Task: estimate the HSE06 on r²SCAN geometries result for an O atom (bonded to 1 In, 1 Ga and 1 Zn; 2.16 Å from the defect) at an O vacancy with one H 2.1 Å away (charge -1; as H on metal; the missing O was bonded to 1 Ga and 3 Zn; the metals nearest to the vacant site are Ga at 1.7 Å, Zn at 1.8 Å, Zn at 2.0 Å, Zn at 2.6 Å and Zn at 2.7 Å) in amorphous InGaZnO4 (cooled at 270 K/ps) (remark: such values missed their lab check; a learned potential made the glass; it may ionize in a larger cell; metals trap two of the electrons, and in HSE06 such forms are almost never as stable as charge +1; includes a lasting rearrangement of the glass).
Answer: ¹⁷O quadrupole coupling C_Q (eQV_zz/h) 5.53 MHz

Q: What does r²SCAN-D4/SMD//B3LYP-D4 give for H₃PO₄-mediated Si–N bond cleavage in the Si(NH₂)₂(OH)-NHSiH₃ cluster model of SiN_x in water (+1 explicit H2O, [etchant] = 1 M, associative route) (remark: this method missed its lab check)?
A: The free energy of the product complex with respect to the isolated reactants at 25 °C is -64.9 kJ mol⁻¹.

Q: What does PBEsol on HSE06 geometries give for a missing O atom next to substitutional Ti on the Mg site in periclase (MgO) (charge -1, spin 3/2, about C4v symmetry, nucleus: O with 5 Mg at 2.07 to 2.09 Å and 1 Ti at 2.36 Å, 2.36 Å from the atom with the most spin) (remark: not a gapped ground state in this method)?
A: The isotropic ¹⁷O HFCC is -0.03 MHz, the uniaxial hyperfine constant b of the oxygen-17 nucleus (A∥ = a + 2b) is 0.24 MHz, the ¹⁷O NQCC is -0.34 MHz and the net unpaired spin inside the atomic Voronoi polyhedron is 0.023 electrons.

Task: estimate the r²SCAN+rVV10 result for pyridine adsorbed on bare monoclinic ZrO2(001) (adsorbed without dissociation, 0.93/nm²) (remark: the surface is metastable, as it has a lower form; a bond of the surface opens).
Answer: net Bader charge of the adsorbate 0.08 e and vacuum level shift upon adsorption -1.05 eV

Q: What does ωB97M-V//ωB97X-D3(BJ) give for gaseous Rh(CH3O)3F3?
A: The ground-state spin degeneracy 2S+1 is 4.

Q: What does r²SCAN on r²SCAN+rVV10 geometries give for a substrate-free ZrO₂ film 6 cation layers thick, cut parallel to the (001) plane of the monoclinic P21/c crystal (unpassivated slab, 2×1 in-plane supercell, 2 Al in place of Zr and 1 missing O per 54 Å², dopants in the second cation plane) (remark: not checked against measurements)?
A: The energy of solution with corundum consumed and monoclinic ZrO₂ released is 0.702 eV per Al and the vacuum-level offset of the doped film minus that of the undoped film (dopant-side face relative to the opposite face) is 0.50 eV.

Task: estimate the DD-r²SCAN result for a missing Ge atom next to substitutional Ga on the Si site in zinc-blende Si₀.₅Ge₀.₅ in F-43m, cubic (ordered compound, not a random alloy, M_tot(q = +1) = 0 μB, M_tot(q = 0) = 1 μB) (remark: the same atoms are lower as another defect).
Answer: generalized coordinate change ΔQ, charge states +1/0 3.24 amu^½ Å and largest atom displacement on changing charge state, +1/0 0.26 Å

Task: estimate the RPBE//r²SCAN+rVV10 result for the reaction PH2C(CH3)3(g) → PHC(CH3)3* + H* (dissociative adsorption) at the two atoms of one dimer (bare As and bare As) on clean InAs(001)-β2(2×4) (the dimer is a top one, 2.96 nm² cell) (remark: not checked against measurements).
Answer: reaction energy relative to the separated reactants 0.61 eV

Task: estimate the rev-vdW-DF2 on r²SCAN+rVV10 geometries result for one Nb atom on free-standing monolayer 1T-HfS2 with two S vacancies, one in each face and as close as they can be (remark: the same calculation in r2SCAN+rVV10 missed its lab check).
Answer: E_ads at the most favorable site, referenced to the isolated atom, positive for binding 5.73 eV, penetration transition-state energy vs. free atom -3.98 eV, energy of the lowest-energy site referenced to the adatom on the pristine sheet -0.47 eV and energy difference between the penetration transition state and an adatom on the pristine sheet, positive if the transition state is higher 1.29 eV

Task: estimate the harmonic transition-state theory on optB88-vdW//rev-vdW-DF2 result for the reaction Rh(C2H4)2(acac)* → Rh(C2H4)2* + acac* on Rh(211) precovered with 7.9 NH per nm² (1.78 nm² cell, acac: acetylacetonate) (remark: the same calculation in rev-vdW-DF2 missed its lab check on clean surfaces' barriers; may be too fast, as any rise to the separated fragments isn't counted).
Answer: log10 of the forward rate constant in s⁻¹ at 200 °C -6.4, log10 of the forward rate constant in s⁻¹ at 300 °C -3.0, log10 of the forward rate constant in s⁻¹ at 400 °C -0.7 and log10(sr) at 300 °C, with sr the reactive sticking coefficient without blocking by the layer -9.0

Q: What does PBEsol on HSE06 geometries give for substitutional Nb on the Hf site next to substitutional C on the O site in baddeleyite-type HfO₂ (charge 0, spin 1/2, on the O site with 4 Hf at a mean 2.20 Å, about C1 symmetry, nucleus: Hf with 6 O at 2.03 to 2.25 Å and 1 C at 2.37 Å, 2.37 Å from the atom with the most spin) (remark: this charge is never the stable one)?
A: The net unpaired spin inside the atomic Voronoi polyhedron is 0.062 electrons.

Q: What does harmonic transition-state theory on rev-vdW-DF2 give for the reaction NiCl2* → NiCl* + Cl* on Si-terminated NiSi2(111) precovered with 6.1 I per nm² (1.15 nm² cell) (remark: this method missed its lab check on clean surfaces' barriers; a bond is so stretched that an adsorbate may be little more than its pieces; further bonds break past the saddle)?
A: The log10 of the forward rate constant in s⁻¹ at 200 °C is 11.4, the log10 of the forward rate constant in s⁻¹ at 300 °C is 11.5 and the log10 of the forward rate constant in s⁻¹ at 400 °C is 11.6.

Task: estimate the G0W0@ωB97X-D3(BJ)//ωB97X-D3(BJ) result for gaseous ZnCl2(AsH3) (name: (arsine)dichlorozinc) (remark: not checked against measurements).
Answer: EB of occupied level 8 (numbered from the HOMO, degenerate levels grouped) 22.4 eV, EB of occupied level 9 (numbered from the HOMO, degenerate levels grouped) 23.9 eV and EB of occupied level 10 (numbered from the HOMO, degenerate levels grouped) 24.2 eV

Q: What does DD-PBE0 on HSE06 geometries give for substitutional Fe on the In site in zinc-blende InP in F-43m, cubic (charge -1, spin 2, about D2d symmetry, nucleus: P with 4 In at 2.56 to 2.57 Å, 6.42 Å from the atom with the most spin, mean of 8 alike) (remark: the isotropic part lacks core polarization)?
A: The ³¹P Fermi contact hyperfine constant is 4.62 MHz and the ³¹P anisotropic hyperfine coupling constant b (A∥ = a + 2b) is 0.66 MHz.

Q: What does PBEsol (partly with r²SCAN force constants) + T-matrix and Boltzmann transport give for C on Zn's site in zinc-blende ZnSe in F-43m (neutral, 1e20 defects/cm³) (remark: the same calculation in r2SCAN missed its lab check; from a small supercell, whose images affect the defect strongly)?
A: The average defect scattering rate of 0.5 THz phonons from the force-constant difference alone is 0.41 ns⁻¹, the average defect scattering rate of 1 THz phonons from the force-constant difference alone is 14 ns⁻¹, the average defect scattering rate of 1.5 THz phonons from the force-constant difference alone is 73 ns⁻¹, the average defect scattering rate of 2 THz phonons from the force-constant difference alone is 33 ns⁻¹ and the average defect scattering rate of 3 THz phonons from the force-constant difference alone is 19 ns⁻¹.

Q: What does DD-PBE0 on HSE06 geometries give for a lattice vacancy next to Bi at a substitutional site in Ge-I (at the measured lattice, charge -2, spin 1/2, about Cs symmetry, nucleus: Ge with 4 Ge at 2.45 to 2.48 Å, 4.26 Å from the atom with the most spin, mean of 2 alike) (remark: probably depends on the cell's size; sensitive to the k-mesh; the isotropic part lacks core polarization)?
A: The a_iso(⁷³Ge) is -5.47 MHz and the anisotropic ⁷³Ge hyperfine coupling constant b (A∥ = a + 2b) is -1.78 MHz.